Computed values

Sr3Bi2 in P-3m1 by SG4 → computed gap between filled and empty levels 0.075 eV
Rb3TaS2Se2 in Fmm2, neutral Se vacancy, 32-atom cell by DD-r2SCANH → computed gap between filled and empty levels 2.398 eV
Zn₂KBO₃Br₂ in No. 155, As atom occupying an O lattice site, 1/12 substitution by DD-RSH-CAM → computed gap between filled and empty levels 3.856 eV, net spin moment of the cell 1 μB, largest spin moment on one atom 0.263 μB
CdAg₃KC₆N₆ in No. 149, neutral Cd self-interstitial, 34-atom simulation cell by PBE0 → computed gap between filled and empty levels 2.193 eV